Calculated properties

According to r2SCAN on r2SCAN+rVV10 geometries, an N atom (in C9H24HfN3; bonded to 2 C and Hf) of the adsorbed product of the step Hf(NEtMe)4 → Hf(NEtMe)3* + NEtMe* on bare β-Si3N4(0001) (coverage 0.67 per nm²) (remark: the surface is metastable, as it has a lower form; the product may have lower forms) has an initial-state Bader charge of N (no core hole) of -1.28 e, a Bader charge on N in the core-hole state, including the charge of the hole of -1.20 e and an adsorbate's uptake of Bader electrons in response to core ionisation (overstates the charge transfer) of 0.24.
At the r2SCAN on r2SCAN+rVV10 geometries level, an O atom (in CO; bonded to C, and to W of the surface) of reacted tricarbonyl(1,3-cyclohexadiene)ruthenium (split into C8H8O2Ru (on W) and CO (on W)) on clean W(110) (areal coverage of 0.88 per square nanometer) (remark: other products may be lower) shows an initial-state Bader charge of O (no core hole) of -1.17 e, a Bader charge on O in the core-hole state, including the charge of the hole of -0.77 e and an adsorbate's uptake of Bader electrons in response to core ionisation (overstates the charge transfer) of 0.89.
According to r2SCAN meta-GGA, an O atom (bonded to 3 In and 1 Zn; 2.78 Å from the defect) at interstitial H (charge +1; as a hydroxyl; nearest metals In at 2.6 Å, Zn at 2.7 Å, In at 2.8 Å, Ga at 3.0 Å and In at 3.1 Å) in amorphous InGaZnO4 of low density (5.53 g/cm³) (remark: not checked against measurements; a learned potential made the glass; without the cell's charged background, about 0.2 eV higher per unit of positive charge; with the core hole its sign may differ) has an initial-state chemical shift of the O 1s binding energy from its mean in the defect-free film of 0.42 eV and a ΔE_B(O 1s, initial state) with respect to the same site in the defect-free cell of 0.23 eV.
At the transition-state theory on RPBE with r2SCAN+rVV10's prefactor level, a single Cu adatom on Cu(111) with a 3:1 Cu:Pt mixed surface layer (remark: not checked against measurements; the added element's arrangement is assumed; only a scale, as the barrier is under 3 kT) shows a surface-diffusion hop rate per path, lowest-barrier direction, 400 °C of 1.7e+11 s⁻¹.
At the HSE06 + transition-state theory with a kT/h prefactor level, an AsGaIn≡As• centre near the interface of Al₂O₃ on As-terminated In₀.₅Ga₀.₅As(001) (1.4 Å into the In0.5Ga0.5As from interface 2, the lower As-terminated (001) face of In0.5Ga0.5As against Al2O3, total charge -1, reaction: As-H + H in a bond of the channel → bare As + H2) (remark: one path at one site in one model; the bonds that change differ from those named; not checked against measurements) shows a decadic logarithm of the forward rate constant in 1/s, corrected for zero-point energy, at 125 °C of -2.8, a decadic logarithm of the forward rate constant in 1/s, corrected for zero-point energy, at 400 °C of 3.8, a common logarithm of the zero-point-corrected back-reaction rate in s⁻¹ at 125 °C of -1.8 and a common logarithm of the zero-point-corrected back-reaction rate in s⁻¹ at 400 °C of 4.4.
At the HSE06 on r2SCAN geometries level, interstitial H at the Lomer edge dislocation in Si (Fd-3m) (Burgers vector 1/2⟨110⟩, line along ⟨110⟩, glide plane (001), core structure: 5/7 ring, one defect per 15.4 Å of line) (remark: not checked against measurements; the crystal between the cell's cores is strongly sheared) shows a most stable charge state at the dislocation core with the Fermi level at mid-gap of 0.00 e, a stable q (bulk site, E_F − E_V = E_g/2) of 1 e, a (+1/0) transition level above the bulk valence band maximum for the defect at the dislocation core of 0.46 eV and an ε(+1/-1) − E_VBM in the bulk of 0.81 eV.
At the transition-state theory on ωB97M-V//r2SCAN+rVV10 level, the reaction O-H* + LaCp3 → O-La(C5H5)2* + CpH (LaCp3 = tris(cyclopentadienyl)lanthanum) on amorphous SiO₂ with 4.1 OH/nm² (1.45 nm² periodic slab, gas held at 10 Pa) (remark: r2SCAN+rVV10 missed its lab check on sticking probabilities; one patch of a glass that a learned potential made; the slab has a lower form) shows an Arrhenius E_a of the reaction from the adsorbed state at 250 °C of 0.67 eV, a log10 of the forward rate constant from the adsorbed state (s⁻¹) at 250 °C of 6.0, a log10(k_rev/s⁻¹) at 250 °C of 4.0 and a log10 of the reaction probability at 250 °C of 0.0.
At the r2SCAN with HSE06 band edges level, interstitial W in wurtzite AlN (P63mc) (in the growth that favours it most, with chemical potentials relative to the elements of 0 eV for W) (remark: a lower state may be missing; not checked against measurements) shows a formation energy in the +1 charge state with the Fermi level at the valence band maximum of 7.93 eV and a formation energy in the 0 charge state with the Fermi level at the valence band maximum of 11.84 eV.
According to rev-vdW-DF2, an ordered monolayer of the sulfonic acid C12H26O3S (R-SO3H → RSO3* + ½ H2, R = dodecyl) on bare Mo(110) (3.58 molecules per nm², 1 per cell) (remark: not checked against measurements) has an energy change per molecule on reaction of the gas with the uncoated surface (negative if energy is released) of -3.38 eV, an areal reaction energy ΔE/A (uncoated surface and gas as reference, ΔE < 0 favorable) of -12.1 eV/nm² and a φ (uncoated substrate) of 4.86 eV.
According to r2SCAN+rVV10, TiCl₄ adsorbed on bare hexagonal La₂O₃(0001) (not dissociated, surface concentration 0.83E14 cm-2) has an E_def(surface) of 1.45 eV, an adsorbate deformation energy of 2.64 eV, an interaction energy of adsorbate and substrate frozen in their adsorbed geometries of -6.91 eV, an adsorption energy contribution from nonlocal vdW correlation of -0.52 eV, a change in zero-point energy upon adsorption of 0.03 eV and a highest harmonic wavenumber of the adsorbate of 804 1/cm.
According to r2SCAN with a full core hole, an O atom (neighbours Ga at 1.86 Å (which has 4 O), Ga at 1.89 Å (5 O), Ga at 2.09 Å (5 O)) in non-crystalline Ga₂O₃ (defect-free, melt-quenched sample 3, broadened by 1 eV, energy scale aligned to the experimental peak of ZnO) (remark: such values missed their lab check; a learned potential made the glass) has a rising-edge energy at 0.25 Mb in the O K-edge absorption spectrum of 532.54 eV, an intensity-weighted mean energy of the O K-edge absorption (528–548 eV) of 538.57 eV, an O K-edge XAS peak position (1st of 2 peaks) of 534.2 eV and an O K-edge photoabsorption peak location (no. 2 of 2) of 537.9 eV.
According to HSE06 hybrid DFT, an O vacancy near the interface of amorphous Al2O3 on amorphous InGaZnO4 (3.8 Å into the amorphous InGaZnO4 from interface 1, at a site bonded to 3 Ga) (remark: one site in one model; shallow levels aren't counted; a nearby site is lower; a lower state of another sort isn't counted; a lower structure may be missing) has a lowest-formation-energy charge state across the whole amorphous InGaZnO₄ band gap of 2 e.
At the r2SCAN meta-GGA level, Niᵢ in ZB GaAs (remark: a lower state may be missing) shows an unpaired electron number in the q = +1 state of 1, an unpaired electron number in the q = 0 state of 0.0 and a local magnetic moment on the Ni atom in charge state +1, within its PAW sphere of 0.51 Bohr magnetons.
At the harmonic transition-state theory on RPBE//rev-vdW-DF2 level, CH₂CH₂I(ads) → C₂H₄(ads) + I(ads) on the Ir(111) surface shows a log₁₀ of the forward rate constant k_f (s⁻¹) at 200 °C of 12.3, a log₁₀ of the forward rate constant k_f (s⁻¹) at 300 °C of 12.5, a log₁₀ of the forward rate constant k_f (s⁻¹) at 400 °C of 12.7 and a log10 of the reverse rate constant in s⁻¹ at 300 °C, per site at unit coverages of 0.9.
At the HSE06 on r2SCAN geometries level, an O atom (bonded to 2 In and 1 Ga at 1.85 to 2.15 Å) (the higher in coupling of 2 such) in amorphous In-Ga mixed oxide with a molar In-to-Ga ratio of 2:1 (defect-free quenched configuration #2) (remark: such values missed their lab check; a learned potential made the glass) shows a ¹⁷O QCC (C_Q) of 6.13 MHz.
According to r2SCAN-D4//ωB97X-D3(BJ), the reaction RuH₂(CO)₄(g) + e⁻ → RuH(CO)₄⁻(g) + H(g) (remark: not checked against measurements) has a thermochemical threshold E_th(0 K) of 0.25 eV.
At the transition-state theory on RPBE-D3(0) on r2SCAN+rVV10 geometries level, one Ne atom on unsupported pristine monolayer WSe₂ in the 1H phase (remark: not checked against measurements; rough, by a factor of ten or more; no tunnelling) shows a log₁₀ of the per-pore translocation rate in s⁻¹ from gas at 25 °C and 1 bar of -129.1 and a log₁₀ of the per-pore translocation rate in s⁻¹ from gas at 400 °C and 1 bar of -53.8.
At the transition-state theory on ωB97M-V//r2SCAN+rVV10 level, the reaction Si3H8 → SiH(SiH3)2* + H* on amorphous Al₂O₃ with 7.2 OH/nm² (1.11 nm² periodic slab, gas held at 10 Pa) (remark: r2SCAN+rVV10 missed its lab check on sticking probabilities; a higher saddle may lie on the way; includes a surface proton's move; one patch of a glass that a learned potential made; the slab has a lower form; with estimated vibrations) shows a log10 of the forward rate constant from the adsorbed state (s⁻¹) at 250 °C of -3.9.
At the HSE06 hybrid DFT level, lanthanum–scandium co-doped tetragonal Hf₀.₅Zr₀.₅O₂ (P42/nmc), on 3.12% and 3.12% of cation sites respectively, with 1.56% of O sites vacant as compensation (unstressed, disorder represented by a single Hf₁₅Zr₁₅LaScO₆₃ quasirandom cell) (remark: not checked against measurements; the tetragonal cell is distorted, and is tetragonal only on average) shows a pseudocubic lattice parameter, shortest axis of 5.101 Å, an intermediate axis length of the pseudocubic unit cell of 5.104 Å and a longest edge of the pseudocubic cell of 5.204 Å.
According to DFT-LDA, B-doped, O-deficient tetragonal ZrO₂ (P42/nmc) with B on 12.5% of cation sites and compensating vacancies on 3.12% of O sites (unstressed, disorder represented by a single Zr₂₈B₄O₆₂ quasirandom cell) (remark: the same calculation in r2SCAN+rVV10 missed its lab check; the polar phase is strongly distorted; the tetragonal cell is distorted, and is tetragonal only on average) has an energy referenced to the polar Pca21 structure of 30.2 meV per formula unit.
At the scalar-relativistic r2SCAN level, an isolated neutral Na–Bi atom pair (lowest-energy electronic solution found, vs. two non-interacting atoms) (remark: not checked against measurements; lacks spin-orbit coupling, which matters here) shows an interaction energy ΔE_int at 2.6 Å of -0.843 eV.
At the r2SCAN ΔSCF on HSE06 geometries level, an N atom (bonded to 2 Si at 1.69 to 1.72 Å and 1 Ga at 1.91 Å; 0.9 Å into the amorphous Si3N4 from the interface) in a stack of Si₃N₄/GaN(11̄00) (remark: atoms' shifts narrowly missed their lab check; one small model of the interface; includes this model's interface dipole) shows a N 1s chemical shift from the average binding energy in the bulk-like region of the GaN of -0.78 eV.
According to PBEsol ΔSCF on HSE06 geometries, an O atom (bonded to 2 Si at 1.62 to 1.63 Å with an angle of 145°; 2.6 Å from the defect's centre; 1.5 Å into the amorphous SiO2 from the interface) at an O vacancy with added F (charge +1; 1.8 Å into the amorphous SiO2 from the interface) in a stack of Si₀.₇₅Ge₀.₂₅(001)/SiO₂ heterostructure with the Si₀.₇₅Ge₀.₂₅ epitaxially strained to Si (remark: atoms' shifts narrowly missed their lab check; one small model of the interface; the alloy is an ordered stand-in) has an O 1s core-electron binding energy shift (ΔCEBE), zeroed at the interior average of the amorphous SiO₂ film without the defect of -0.01 eV, an initial-state contribution to the O 1s core-level shift relative to the mean line position inside defect-free amorphous SiO₂ of 0.97 eV and a total minus initial-state O 1s BE shift, both measured from the mean line inside the amorphous SiO₂ with the defect absent of -0.98 eV.
At the scalar-relativistic r2SCAN level, an isolated neutral He–Mg atom pair (lowest electronic state found, positive when Mg carries the partial positive charge) shows an electric dipole moment μ(r = 2 Å) of -2.24 D, an electric dipole moment μ(r = 2.2 Å) of -1.73 D, an electric dipole moment μ(r = 2.4 Å) of -1.29 D, an electric dipole moment μ(r = 2.6 Å) of -0.93 D, an electric dipole moment μ(r = 2.8 Å) of -0.67 D and an electric dipole moment μ(r = 3 Å) of -0.47 D.
At the HSE06-D3(BJ)//r2SCAN+rVV10 level, the reaction HfCl4 → HfCl3* + Cl* at a full inhibitor layer of butylamine (bound by BuNH2 + OH* → C4H10N* + H2O; 4.2 per nm²) on amorphous HfO₂ with 6.7 OH/nm² (1.19 nm² surface unit cell) (remark: not checked against measurements; from a constrained structure, not a true saddle; one patch of a glass that a learned potential made; other bonds change too) shows a ΔE_TS (vs. separated reactants) of -1.89 eV and an increase in TS energy caused by the inhibitor, relative to the uninhibited surface, each at its best site of 0.48 eV.
At the PBEsol ΔSCF on r2SCAN+rVV10 geometries level, a C atom (in C2F3O2; bonded to 3 F and C) of the adsorbed product of the step OH* + CF3COOH → O2CCF3* + H2O on hydroxylated MgO(111) surface with 13.1 bridging OH groups per nm² (areal coverage of 1.09 per square nanometer) (remark: not checked against measurements; the product may have lower forms; less sure, as electrons probably drifted into a level that the hole pulls down) shows a C 1s CLS vs. the C site with 3 F and one C as bonded neighbors in gas-phase CF₃COOH of -3.16 eV.
At the DD-PBE0 level, an O vacancy in amorphous In-Ga oxide (In:Ga = 1:1) (mean over sites) (remark: a learned potential made the glass; not checked against measurements) shows a minimum one-hop energy barrier for vacancy migration, charge +2 of 0.77 eV.
At the RPBE//r2SCAN+rVV10 level, the reaction Ga(NH3)* + NH3(g) → Ga(NH3)2* at a top Ga atom (originally bonded to 5 F) on GaF₃(011̄2) surface at its five-coordinated site (surface unit cell of 2.01 nm²) (remark: not checked against measurements; a state may be metastable) shows an energy of reaction for ligand uptake of 0.33 eV.
According to r2SCAN + one-dimensional multiphonon theory with HSE06 coupling, the V_C–B_Si complex in 4H-SiC (hk pair with h on the C sublattice and k on the Si sublattice, net magnetic moment 1 μB when the charge is 0 and 0 μB when it is -1) (remark: such values missed their lab check badly, and real capture can be far faster) has a direct MPE electron capture cross section at 300 K (initial charge 0) of 8e-14 cm².
According to rev-vdW-DF2, the band of the Ga-N stretch of NH2 bonded to Ga (mixed with the antisymmetric Ga-N stretch of NH bonded to three Ga; skeletal bend at NH bonded to three Ga; 6 modes per cell) on GaN(10-10), with one NH2 on each top Ga and one H on each top N (1.0 nm² cell) (remark: not checked against measurements) has an IR band intensity per simulation cell (electric field along the surface normal) of 86 km/mol.
According to scalar-relativistic r2SCAN, an isolated neutral Zn–Te atom pair (most stable electronic state found) has a HOMO energy at 0.7 Å of -2.00 eV, a HOMO energy at 0.8 Å of -3.68 eV, a HOMO energy at 0.9 Å of -6.39 eV, a HOMO energy at 1 Å of -6.80 eV, a HOMO energy at 1.1 Å of -7.08 eV and a HOMO energy at 1.2 Å of -7.22 eV.
According to PBE0-D3(BJ), gaseous [NbCl5]2 has a permanent dipole moment of 0.00 D, a HOMO energy, E_HOMO of -9.04 eV, a computed ε_LUMO − ε_HOMO of 4.43 eV, a ZPE of 38.1 kJ/mol, a standard-state entropy at 298 K of 605 J/(mol K) and a harmonic ν̃ of the most intense IR band of 427 1/cm.